DFT results

| Formula | Case | Method | Remark | Initial-state Ga 1s binding-energy shift (relative to its element's mean in the defect-free film) [eV] | Initial-state Ga 1s binding-energy shift (relative to the same atom without the defect) [eV] |
|---|---|---|---|---|---|
| In-Ga-Zn oxide (amorphous, 10:1:1 metal atomic ratio) | Ga atom (bonded to 4 O; to 5 O without the defect; 2.22 Å from the defect) at an O vacancy (charge 0; the missing O was bonded to 2 In and 1 Ga; nearest metals In at 1.7 Å, In at 1.8 Å, Ga at 2.2 Å, In at 3.6 Å and Zn at 3.8 Å) | r²SCAN | not checked against measurements; a learned potential made the glass; it may ionize in a larger cell; with the core hole its sign may differ | 0.09 | 0.22 |
| amorphous In-Ga oxide (In:Ga = 3:1) | Ga atom (bonded to 4 O; to 5 O without the defect; 2.40 Å from the defect) at an O vacancy (charge 0; the missing O was bonded to 1 In and 2 Ga; nearest metals Ga at 1.5 Å, In at 1.9 Å, Ga at 2.4 Å, Ga at 2.7 Å and Ga at 3.5 Å) | r²SCAN | not checked against measurements; a learned potential made the glass; with the core hole its sign may differ | 0.37 | 0.40 |
| amorphous In-Ga-Zn oxide (In:Ga:Zn = 5:1:6) | Ga atom (bonded to 4 O; 3.15 Å from the defect) at interstitial H (charge -1; as H on metal; nearest metals In at 1.9 Å, Zn at 1.9 Å, Zn at 2.4 Å, In at 2.5 Å and Ga at 3.2 Å) | r²SCAN | not checked against measurements; a learned potential made the glass; usually not the lowest form at this charge; without the cell's charged background, about 0.2 eV higher per unit of positive charge; with the core hole its sign may differ | -0.01 | -0.20 |
| amorphous Ga-Zn-O with Ga:Zn = 5:1 | Ga atom (bonded to 4 O; 3.25 Å from the defect) at an O vacancy (charge +2; the missing O was bonded to 3 Ga and 1 Zn; nearest metals Ga at 2.1 Å, Ga at 2.3 Å, Ga at 2.8 Å, Zn at 2.9 Å and Ga at 3.1 Å) | r²SCAN | not checked against measurements; a learned potential made the glass; includes a lasting rearrangement of the glass; without the cell's charged background, about 0.2 eV higher per unit of positive charge; with the core hole its sign may differ | 0.27 | 0.56 |
| In-Ga-Zn oxide (amorphous, 2:3:1 metal atomic ratio) | Ga atom (with a share of the trapped electrons; neighbours O at 1.94, 2.01 and 2.05 Å; nearest metal In at 2.68 Å; 1.8 Å from the defect) at an O vacancy holding one H (charge -1; as H on metal; the missing O was bonded to 1 In and 2 Ga; nearest metals Ga at 1.8 Å, Ga at 1.8 Å, In at 2.1 Å, Ga at 3.6 Å and Ga at 3.6 Å) | r²SCAN | not checked against measurements; a learned potential made the glass; it may ionize in a larger cell; metals trap two of the electrons, and in HSE06 such forms are almost never as stable as charge +1; without the cell's charged background, about 0.2 eV higher per unit of positive charge; with the core hole its sign may differ | 0.10 | -0.32 |
| amorphous In-Ga-Zn oxide (In:Ga:Zn = 3:1:2) | Ga atom (bonded to 4 O; 2.97 Å from the defect) at interstitial H (charge +1; as a hydroxyl; nearest metals Zn at 2.5 Å, In at 2.7 Å, Ga at 2.8 Å, Ga at 3.0 Å and In at 3.1 Å) | r²SCAN | not checked against measurements; a learned potential made the glass; the structure isn't a minimum in HSE06; without the cell's charged background, about 0.2 eV higher per unit of positive charge; with the core hole its sign may differ | -0.26 | 0.05 |
| a-InGaZnO4 model prepared by cooling at 3 K/ps | Ga atom (bonded to 4 O; 1.95 Å from the defect) at an O vacancy (charge +2; the missing O was bonded to 2 Ga and 1 Zn; nearest metals Ga at 1.9 Å, Ga at 2.0 Å, Zn at 2.7 Å, Zn at 2.8 Å and Zn at 3.2 Å) | r²SCAN | not checked against measurements; a learned potential made the glass; without the cell's charged background, about 0.2 eV higher per unit of positive charge; with the core hole its sign may differ | 0.41 | 0.25 |
| In-Ga-Zn oxide (amorphous, 2:1:1 metal atomic ratio) | Ga atom (bonded to 4 O; 3.01 Å from the defect) at interstitial H (charge -1; as H on metal; nearest metals Zn at 1.7 Å, Zn at 1.7 Å, In at 2.5 Å, Ga at 3.0 Å and Zn at 3.2 Å) | r²SCAN | not checked against measurements; a learned potential made the glass; usually not the lowest form at this charge; without the cell's charged background, about 0.2 eV higher per unit of positive charge; with the core hole its sign may differ | -0.12 | -0.08 |
| amorphous In-Ga-Zn oxide (In:Ga:Zn = 1:3:2) | Ga atom (bonded to 4 O; 3.97 Å from the defect) at interstitial H (charge -1; as H on metal; nearest metals Zn at 1.6 Å, Ga at 2.2 Å, Zn at 2.7 Å, Ga at 2.9 Å and In at 3.0 Å) | r²SCAN | not checked against measurements; a learned potential made the glass; usually not the lowest form at this charge; without the cell's charged background, about 0.2 eV higher per unit of positive charge; with the core hole its sign may differ | 0.04 | 0.06 |
| In-Ga-Zn oxide (amorphous, 1:2:1 metal atomic ratio) | Ga atom (bonded to 4 O; 3.06 Å from the defect) (the higher in shift of 2 such) at interstitial H (charge +1; as a hydroxyl; nearest metals Ga at 2.4 Å, Ga at 2.4 Å, Zn at 2.4 Å, Ga at 2.7 Å and Zn at 2.8 Å) | r²SCAN | not checked against measurements; a learned potential made the glass; without the cell's charged background, about 0.2 eV higher per unit of positive charge; with the core hole its sign may differ | 0.08 | 0.17 |
| amorphous In-Ga-Zn oxide (In:Ga:Zn = 1:1:2) | Ga atom (bonded to 4 O; 3.10 Å from the defect) at an O vacancy holding one H (charge -1; as H on metal; the missing O was bonded to 1 In and 2 Zn; nearest metals Zn at 1.6 Å, Zn at 1.9 Å, In at 2.0 Å, Zn at 3.0 Å and Zn at 3.1 Å) | r²SCAN | not checked against measurements; a learned potential made the glass; it may ionize in a larger cell; metals trap two of the electrons, and in HSE06 such forms are almost never as stable as charge +1; without the cell's charged background, about 0.2 eV higher per unit of positive charge; with the core hole its sign may differ | -0.12 | 0.01 |
| amorphous In-Ga-O with In:Ga = 1:1 | Ga atom (bonded to 4 O and 1 H; to 5 O without the defect; 1.91 Å from the defect) at an O vacancy holding two H (charge 0; as two H on metals; the missing O was bonded to 1 In and 2 Ga; nearest metals Ga at 1.9 Å, Ga at 2.0 Å, In at 2.2 Å, In at 3.2 Å and Ga at 3.2 Å) | r²SCAN | not checked against measurements; a learned potential made the glass; with the core hole its sign may differ | 0.65 | 0.34 |
| amorphous In-Ga-O with In:Ga = 1:5 | Ga atom (bonded to 4 O; 2.65 Å from the defect) at an O vacancy holding one H (charge +1; as H on metal; the missing O was bonded to 3 Ga; nearest metals Ga at 2.0 Å, Ga at 2.2 Å, Ga at 2.7 Å, Ga at 3.0 Å and Ga at 3.3 Å) | r²SCAN | not checked against measurements; a learned potential made the glass; includes a lasting rearrangement of the glass; without the cell's charged background, about 0.2 eV higher per unit of positive charge; with the core hole its sign may differ | 0.32 | 0.07 |
| In-Ga-Zn oxide (amorphous, 1:1:4 metal atomic ratio) | Ga atom (bonded to 4 O; 3.91 Å from the defect) at an O vacancy (charge +2; the missing O was bonded to 1 In, 1 Ga and 2 Zn; nearest metals Ga at 2.0 Å, Zn at 2.1 Å, Zn at 2.6 Å, In at 2.7 Å and Zn at 3.2 Å) | r²SCAN | not checked against measurements; a learned potential made the glass; includes a lasting rearrangement of the glass; without the cell's charged background, about 0.2 eV higher per unit of positive charge; with the core hole its sign may differ | 0.06 | -0.45 |
| In-Ga-Zn oxide (amorphous, 3:1:1 metal atomic ratio) | Ga atom (bonded to 5 O; 2.96 Å from the defect) at interstitial H (charge -1; as a hydroxyl; nearest metals Zn at 2.3 Å, Zn at 2.5 Å, In at 2.5 Å, In at 2.8 Å and Ga at 3.0 Å) | r²SCAN | not checked against measurements; a learned potential made the glass; metals trap two of the electrons, and in HSE06 such forms are almost never as stable as charge +1; includes a lasting rearrangement of the glass; without the cell's charged background, about 0.2 eV higher per unit of positive charge; with the core hole its sign may differ | 0.07 | 0.26 |
| a-Ga2O3 | Ga atom (bonded to 6 O; to 5 O without the defect; 3.89 Å from the defect) at an O vacancy holding one H (charge -1; as H on metal; the missing O was bonded to 3 Ga; nearest metals Ga at 1.7 Å, Ga at 1.9 Å, Ga at 2.3 Å, Ga at 3.4 Å and Ga at 3.6 Å) | r²SCAN | not checked against measurements; a learned potential made the glass; metals trap two of the electrons, and in HSE06 such forms are almost never as stable as charge +1; without the cell's charged background, about 0.2 eV higher per unit of positive charge; with the core hole its sign may differ | -0.41 | -0.29 |
| amorphous Ga-Zn oxide (Ga:Zn = 1:1) | Ga atom (bonded to 4 O and 1 H; to 4 O without the defect; 1.73 Å from the defect) at an O vacancy holding two H (charge 0; as two H on metals; the missing O was bonded to 2 Ga and 1 Zn; nearest metals Ga at 1.8 Å, Zn at 1.9 Å, Ga at 2.2 Å, Zn at 3.2 Å and Ga at 3.2 Å) | r²SCAN | not checked against measurements; a learned potential made the glass; with the core hole its sign may differ | -0.42 | -0.22 |
| In-Ga-Zn oxide (amorphous, 3:2:1 metal atomic ratio) | Ga atom (bonded to 4 O; 3.82 Å from the defect) at interstitial H (charge -1; as a hydroxyl; nearest metals Zn at 2.3 Å, In at 2.5 Å, Ga at 2.6 Å, In at 2.8 Å and In at 3.4 Å) | r²SCAN | not checked against measurements; a learned potential made the glass; it may ionize in a larger cell; metals trap two of the electrons, and in HSE06 such forms are almost never as stable as charge +1; without the cell's charged background, about 0.2 eV higher per unit of positive charge; with the core hole its sign may differ | 0.05 | 0.07 |
| In-Ga-Zn oxide (amorphous, 1:4:1 metal atomic ratio) | Ga atom (bonded to 4 O; 3.14 Å from the defect) at an O vacancy (charge +2; the missing O was bonded to 2 In and 1 Ga; nearest metals Ga at 2.2 Å, In at 2.5 Å, In at 2.6 Å, Ga at 3.1 Å and In at 3.4 Å) | r²SCAN | not checked against measurements; a learned potential made the glass; without the cell's charged background, about 0.2 eV higher per unit of positive charge; with the core hole its sign may differ | 0.15 | 0.42 |
| amorphous In-Ga-Zn oxide (In:Ga:Zn = 1:3:6) | Ga atom (bonded to 4 O; 2.26 Å from the defect) at an O vacancy (charge +2; the missing O was bonded to 1 In, 1 Ga and 1 Zn; nearest metals Ga at 2.3 Å, Zn at 2.4 Å, In at 2.5 Å, Ga at 2.7 Å and Zn at 3.2 Å) | r²SCAN | not checked against measurements; a learned potential made the glass; without the cell's charged background, about 0.2 eV higher per unit of positive charge; with the core hole its sign may differ | 0.01 | -0.28 |
| In-Ga-Zn oxide (amorphous, 4:2:3 metal atomic ratio) | Ga atom (bonded to 4 O; 3.91 Å from the defect) at an O vacancy holding one H (charge -1; as H on metal; the missing O was bonded to 3 In; nearest metals In at 1.7 Å, In at 2.1 Å, In at 2.3 Å, Ga at 3.0 Å and Zn at 3.1 Å) | r²SCAN | not checked against measurements; a learned potential made the glass; it may ionize in a larger cell; metals trap two of the electrons, and in HSE06 such forms are almost never as stable as charge +1; without the cell's charged background, about 0.2 eV higher per unit of positive charge; with the core hole its sign may differ | 0.18 | 0.08 |
| amorphous In-Ga-Zn oxide (In:Ga:Zn = 2:2:1) | Ga atom (bonded to 5 O; 3.87 Å from the defect) at interstitial H (charge +1; as a hydroxyl; nearest metals Ga at 2.3 Å, Ga at 2.5 Å, Zn at 2.6 Å, In at 2.7 Å and Zn at 3.2 Å) | r²SCAN | not checked against measurements; a learned potential made the glass; without the cell's charged background, about 0.2 eV higher per unit of positive charge; with the core hole its sign may differ | -0.23 | 0.07 |
| amorphous Ga-Zn oxide (Ga:Zn = 2:1) | Ga atom (bonded to 4 O; 3.57 Å from the defect) at an O vacancy (charge +2; the missing O was bonded to 3 Ga; nearest metals Ga at 2.0 Å, Ga at 2.2 Å, Ga at 2.4 Å, Zn at 3.1 Å and Ga at 3.1 Å) | r²SCAN | not checked against measurements; a learned potential made the glass; without the cell's charged background, about 0.2 eV higher per unit of positive charge; with the core hole its sign may differ | 0.97 | 0.41 |